Task: estimate the RPBE on rescaled rev-vdW-DF2 geometries result for Ga_Ta in ε-TaN(10-11) (N termination, site depth 3.7 Å) (remark: the same calculation in rev-vdW-DF2 missed its lab check on pure metals).
Answer: ΔE for host + GaH3(g) → host with Ga in place of one Ta + 3/2 H2(g) + Ta(s) 3.01 eV

Q: What does rev-vdW-DF2 give for the TiSi(210) slab with one Ru atom substituted at the Ti site 5.1 Å below its Si/Ti-terminated surface (axes b < c < a) (remark: this method missed its lab check on pure metals)?
A: The Ru_Ti defect formation energy with chemical potentials from solid Ru and solid Ti is 1.37 eV.